First-principles data

At the LDA level, InGa2BSb4 (R3m) (at 1 GPa) shows an average DOS within approximately ±0.2 eV of the Fermi level of 0.069 states/eV per atom.

According to PBEsol, LiICl2 (P63/mmc) (at 0.5 GPa) has an orientationally averaged effective hole mass (harmonic average) of 0.828 m₀ and a median of the energy distribution of optical transitions of 5.663 eV.

At the SevenNet-l3i5 (machine-learned potential) level, KBiRu2O6 (P4/mmm) shows a B0 of 180 GPa.

At the r²SCAN+SOC level, TaZrSe2 (P63/mmc) shows an average DOS within approximately ±0.2 eV of the Fermi level of 1.042 states/eV per atom.

According to PET-OMAD-S+D3(BJ) (machine-learned potential), Hf2SnSSe5 (P3m1) (+1% biaxial strain in the (0001) plane) has an E(ε) − E(0) of 1.861 meV/atom and an average in-plane stress (σxx + σyy)/2 (tensile > 0) of 1.292 GPa.

At the r²SCAN+SOC level, YGaSnSi (P4/mmm) shows an E_f of -0.4 eV/atom.

According to SevenNet-l3i5 (machine-learned potential), CuSiF6 (copper fluorosilicate) (P-1) has an arithmetic mean of the Voigt and Reuss shear moduli of 27.63 GPa, a Young's modulus (Voigt–Reuss–Hill average) of 66.84 GPa, a polycrystalline Poisson's ratio ν (Hill average) of 0.209, a speed of sound (longitudinal, polycrystalline) of 4.483 km s⁻¹, a polycrystalline shear wave velocity of 2.718 km s⁻¹ and a θD from the mean sound velocity of 397.2 K.

At the r²SCAN+rVV10 level, MoSnS2Te2 (P-3m1) (on the lattice of ZrSnS2Te2) shows a total magnetic moment per atom of 0.4 μB/atom.

According to r2SCAN, FeMnPtAu5 (Pmm2) has a unit cell dimension a of 3.708 Å, a cell parameter along the b axis of 4.190 Å, a c-axis lattice parameter of 8.476 Å, a density ρ of 16.28 g/cm^3 and an average nearest-neighbour interatomic distance of 2.766 Å.

At the BLYP level, Pd3S (Cmcm) shows an average DOS within approximately ±0.2 eV of the Fermi level of 0.386 states/eV per atom.

According to PBEsol, Ca3In2O6 (I4/mmm) has a median of the energy distribution of optical transitions of 6.878 eV.

At the MACE-MPA-0 (machine-learned potential) level, PdNi6Sn4 (P3m1) shows an arithmetic mean of the Voigt and Reuss shear moduli of 26.61 GPa, a Young's modulus (Voigt–Reuss–Hill average) of 74.82 GPa, an elastic stiffness c11 of 183.3 GPa, an elastic stiffness c12 of 122.0 GPa, an elastic stiffness c13 of 92.55 GPa and an elastic stiffness c33 of 210.6 GPa.